First-principles data

[HISS] interstitial oxygen in amorphous InGaZnO4, site forming a peroxide in charge state 0, one O bonded to Ga (1.91 Å) and In (2.13 Å), the other to two In (2.19 and 2.33 Å), Fermi level at the CBM, relative to ½O2 (remark: a learned potential made the glass; not checked against measurements, and a related check on crystals missed; one site in one model; includes a lasting rearrangement of the glass): formation energy in charge state -2 = -2.00 eV